Simulation summary

vapor-phase ligand metathesis of SiBr4 with Al(CH3)2Cl giving SiBr3Cl and Al(CH3)2Br by ωB97M-V//ωB97X-D3(BJ) (remark: not checked against measurements) -> activation enthalpy at 298 K (from separated reactants, singlet path) 59.5 kJ/mol
vapor-phase conversion of Pt(CH2CHCH2)2 into PtH2(CH2CHCH2)2 via H2 oxidative addition by CCSD(T)//ωB97X-D3(BJ) (remark: the same calculation in ωB97M-V missed its lab check on activation energies; its basis overbinds saddles with such heavy atoms, so the barrier is probably too low) -> activation enthalpy at 298 K (from separated reactants, singlet path) 69.1 kJ/mol
the gas-phase protolysis WH2Cp2 + CH3OH → WH2(CH3O)Cp + CpH by PW6B95-D3(BJ)//ωB97X-D3(BJ) (remark: the same calculation in ωB97M-V missed its lab check on activation energies; part of the path wasn't followed, so the barrier may be higher) -> activation enthalpy at 298 K (from separated reactants, singlet path) 151.9 kJ/mol
the gas-phase oxidative addition IrCp(CO) + HCl → IrHCpCl(CO) by PBE0-D3(BJ)//ωB97X-D3(BJ) (remark: the same calculation in ωB97M-V missed its lab check on activation energies; strong spin-orbit coupling is left out) -> activation enthalpy at 298 K (from separated reactants, triplet path) 7.3 kJ/mol
the gas-phase reaction AlH2(Me-amd) → AlH + HMe-amd, HMe-amd: N,N'-dimethylacetamidine, Me-amd: N,N'-dimethylacetamidinate by PBE0-D3(BJ) (remark: the same calculation in ωB97M-V missed its lab check on main-group barriers; the saddle lies below the separated products; a bond opens before this saddle, over an unknown barrier) -> activation enthalpy at 298 K (one step) 250.7 kJ/mol, activation entropy at 298 K and 1 bar (one step) -5 J/(mol K)
the gas-phase ligand exchange MoOCl3 + Si2H6 → MoH(O)Cl2 + SiH3SiH2Cl by r2SCAN-D4//ωB97X-D3(BJ) (remark: not checked against measurements) -> activation enthalpy at 298 K (from separated reactants, doublet path) 53.0 kJ/mol
gas-phase reaction Al(nPr)Cl2 → AlHCl2 + propene by CCSD(T)//PBE0-D3(BJ) (remark: the same calculation in ωB97M-V missed its lab check) -> activation enthalpy at 298 K (one step) 139.7 kJ/mol
gas-phase reaction Si(CH3)3(N(C(CH3)(NCH(CH3)2))(CH(CH3)2)) → CH3CH(CH3)NC(CH3)NC(CH3)CH3 + SiH(CH3)3 by ωB97M(2)//PBE0-D3(BJ) (remark: the same calculation in ωB97M-V missed its lab check on main-group barriers) -> activation enthalpy at 298 K (one step) 240.1 kJ/mol
gas-phase reaction SnH3(SiH3) → SnH2 + SiH4 by r2SCAN-D4//PBE0-D3(BJ) (remark: not checked against measurements) -> activation enthalpy at 298 K (one step) 128.3 kJ/mol
gas-phase reaction La(NiPr2)3 → LaH(NiPr2)2 + iPrN=CMe2 by ωB97M(2)//PBE0-D3(BJ) (remark: not checked against measurements; the saddle lies below the separated products) -> activation enthalpy at 298 K (one step) 88.9 kJ/mol
gas-phase reaction RuO4 + cyclo[NHSiH2NHSiH2] → RuO3(cyclo[NSiH2NHSiH2])(OH), second reactant: a molecular model of a silazane ring of two Si; surface modeled: silicon nitride by ωB97M-V//ωB97X-D3(BJ) (remark: not checked against measurements; a structure keeps a stray imaginary mode; spin-contaminated) -> activation enthalpy at 298 K (from separated reactants, singlet path) 138.4 kJ/mol
gas-phase oxygen transfer Ir(EtCp) + N2O → IrO(EtCp) + N2 by ωB97M-V//ωB97X-D3(BJ) (remark: this method missed its lab check on activation energies; strong spin-orbit coupling is left out) -> activation enthalpy at 298 K (from separated reactants, triplet path) -130.3 kJ/mol
the gas-phase reaction PMe3 + HF → PMe2F + CH4 by ωB97M-V//PBE0-D3(BJ) (remark: not checked against measurements; the barrier from the reactants' complex may be much higher) -> activation enthalpy at 298 K (one step, from separated reactants) 239.6 kJ/mol, Gibbs energy of activation at 298 K and 1 bar (one step, from separated reactants) 278 kJ/mol, Gibbs energy of activation at 500 K and 1 bar (one step, from separated reactants) 305 kJ/mol, Gibbs energy of activation at 700 K and 1 bar (one step, from separated reactants) 331 kJ/mol
gas-phase reaction Se(OiPr)2 + H2O → Se(OH)(OiPr) + iPrOH by r2SCAN-D4//PBE0-D3(BJ) (remark: not checked against measurements; the barrier from the reactants' complex may be much higher) -> activation enthalpy at 298 K (one step, from separated reactants) 99.1 kJ/mol
gas-phase reaction Rh(iPr-amd)(C2H4)2 + H2 → RhH(C2H4)2 + HiPr-amd, iPr-amd: N,N'-diisopropylacetamidinato by PBE0-D3(BJ) (remark: not checked against measurements; the saddle lies below the separated products; oxidative addition wasn't searched) -> activation enthalpy at 298 K (one step, from separated reactants) 59.7 kJ/mol, activation entropy at 298 K and 1 bar (one step, from separated reactants) -123 J/(mol K)
gas-phase reaction NbI5 + H2O → NbI4(OH) + HI by ωB97M(2)//PBE0-D3(BJ) (remark: not checked against measurements; the barrier from the reactants' complex may be much higher) -> activation enthalpy at 298 K (one step, from separated reactants) 31.8 kJ/mol
the gas-phase reaction La(iPr-fmd)3 + H2O → La(OH)(iPr-fmd)2 + HiPr-fmd, iPr-fmd: N,N'-diisopropylformamidinato by ωB97M-V//PBE0-D3(BJ) (remark: not checked against measurements; the saddle lies below the separated products; the reactants first form a complex; the barrier from the reactants' complex may be much higher) -> activation enthalpy at 298 K (one step, from separated reactants) -59.6 kJ/mol, Gibbs energy of activation at 298 K and 1 bar (one step, from separated reactants) -11 kJ/mol, Gibbs energy of activation at 500 K and 1 bar (one step, from separated reactants) 21 kJ/mol, Gibbs energy of activation at 700 K and 1 bar (one step, from separated reactants) 53 kJ/mol
gas-phase reaction Se(tBu)2 → SeH(tBu) + Me2C=CH2 by r2SCAN-D4//PBE0-D3(BJ) (remark: not checked against measurements) -> activation enthalpy at 298 K (one step) 181.8 kJ/mol
gas-phase reaction WCl5 + H2 → WHCl4 + HCl by ωB97M(2)//PBE0-D3(BJ) (remark: not checked against measurements; spin-orbit coupling is treated only roughly) -> activation enthalpy at 298 K (one step, from separated reactants) 109.2 kJ/mol
gas-phase formation of Sn(HCOO)Cl3 and HCl from SnCl4 and HCOOH by protonolysis by r2SCAN-D4//ωB97X-D3(BJ) (remark: the same calculation in ωB97M-V missed its lab check on activation energies) -> activation enthalpy at 298 K (from separated reactants, singlet path) 34.4 kJ/mol
the gas-phase reaction BHBr2 → BBr + HBr by rev-vdW-DF2//ωB97M-V (remark: the same calculation in ωB97M-V missed its lab check on main-group barriers; the saddle lies below the separated products) -> activation enthalpy at 298 K (one step) 297.3 kJ/mol
gas-phase formation of SiCl3OCHO and HCl from SiCl4 and HCOOH by protonolysis by PW6B95-D3(BJ)//ωB97X-D3(BJ) (remark: the same calculation in ωB97M-V missed its lab check on activation energies) -> activation enthalpy at 298 K (from separated reactants, singlet path) 75.4 kJ/mol
the gas-phase reaction SnCl4 + HF → SnFCl3 + HCl by ωB97M(2)//PBE0-D3(BJ) (remark: not checked against measurements; the barrier from the reactants' complex may be much higher) -> activation enthalpy at 298 K (one step, from separated reactants) 63.7 kJ/mol
gas-phase formation of SiH2ClI and HI from SiH2I2 and HCl by protonolysis by PW6B95-D3(BJ)//ωB97X-D3(BJ) (remark: the same calculation in ωB97M-V missed its lab check on activation energies) -> activation enthalpy at 298 K (from separated reactants, singlet path) 134.8 kJ/mol